Computed values

r²SCAN+rVV10//rev-vdW-DF2 predicts that the SiH3 adlayer on the Si-terminated C49-TiSi2(021) surface (a < c < b) (1.36 nm² surface supercell) (remark: not checked against measurements) has an average formation energy per adsorbate with respect to SiH4 and H2 gases, 0.7 adsorbates/nm² of -1.04 eV, an average formation energy per adsorbate with respect to SiH4 and H2 gases, 3.7 adsorbates/nm² of -0.79 eV, an average formation energy per adsorbate with respect to SiH4 and H2 gases, 5.2 adsorbates/nm² of -0.70 eV, an average formation energy per adsorbate with respect to SiH4 and H2 gases, 8.8 adsorbates/nm² of -0.24 eV and an average formation energy per adsorbate with respect to SiH4 and H2 gases, 9.6 adsorbates/nm² of -0.12 eV.
HISS predicts that interstitial N in InGaZnO4 (indium gallium zinc oxide) (space group P2/m) (ordered cation arrangement, net magnetization 0 μB (q = +5), 1 μB (q = +4)) (remark: one charge is never the lowest (negative U); an unsure charge correction; such values missed their lab check) has a spectral width of the emission at T = 0 K (e⁻ capture, initial q = +5) of 0.48 eV.